DFT results

Task: estimate the LAK result for ScZrN2 (space group P4/mmm).
Answer: mean density of states in a window of roughly ±0.2 eV centred on EF 0.220 states/eV per atom and mean Fermi velocity ⟨vF⟩ 8.779 10⁵ m/s

Q: What does r²SCAN give for tetragonal copper cadmium germanium selenide?
A: The calculated lowest direct band-gap energy E_dir is 0.157 eV.
In experiments on Cu2CdGeSe4 (I-42m), the band gap is 1.29 eV (α, stannite type).